r2SCAN+rVV10 gives In2S4Sr [Fddd] a bulk modulus B_0 of 41 GPa.
r2SCAN+rVV10 predicts that CsPrS2 [R-3m] has a bulk modulus B_0 of 43 GPa.
r2SCAN gives La4ScAg3 [Pmmm] a bulk modulus B_0 of 48 GPa.
r2SCAN+rVV10 predicts that Ba8O2Pt [C2/m] has a bulk modulus B_0 of 11 GPa.
r2SCAN gives BMoRu [Pnma] a bulk modulus B_0 of 305 GPa.
r2SCAN+rVV10 gives cubic O4Ru a bulk modulus B_0 of 17 GPa.
r2SCAN predicts that Mn4Fe2Ga3 [P-3m1] has a bulk modulus B_0 of 98 GPa.
r2SCAN predicts that inverse spinel Ga2MgO4 [Imma] has a bulk modulus B_0 of 197 GPa. Measurements on Ga2MgO4 (spinel, Fd-3m) find a bulk modulus of 192 GPa (single crystal, 298 K, calculated from measured stiffnesses).
r2SCAN predicts that Ge2In6IrO8 [Fm-3m] has a bulk modulus B_0 of 123 GPa.
r2SCAN gives La5Pb3 [P63/mcm] a bulk modulus B_0 of 46 GPa.
r2SCAN gives Al3CuLa3Pd2 [P-62m] a bulk modulus B_0 of 79 GPa.
r2SCAN gives PdPtSc2 [P4/mmm] a bulk modulus B_0 of 137 GPa.
r2SCAN predicts that Ca3Ni4Sn2 [C2/m] has a bulk modulus B_0 of 71 GPa.
r2SCAN gives Mg2PdPt2Sc2Zn [P-4m2] a bulk modulus B_0 of 115 GPa.
r2SCAN gives InPt2Tb [P63/mmc] a bulk modulus B_0 of 135 GPa.
r2SCAN+rVV10 gives C10H16Cu3N10Zn [P-1] a bulk modulus B_0 of 21 GPa.